Computed values

CaSnGe<sub>3</sub>O<sub>9</sub> (space group C2, #5)
functional: HSE06 hybrid DFT
ΔE<sub>mix</sub> vs. C2 CaGe<sub>4</sub>O<sub>9</sub> and C2 CaSn<sub>4</sub>O<sub>9</sub>: -42.95 meV atom⁻¹

CaSn<sub>3</sub>GeO<sub>9</sub> (space group C2, #5)
functional: PBEsol+D3(BJ)
remark: doubtful: it includes the strain energy of another functional's geometry
ΔE<sub>mix</sub> vs. C2 CaGe<sub>4</sub>O<sub>9</sub> and C2 CaSn<sub>4</sub>O<sub>9</sub>: 51.44 meV atom⁻¹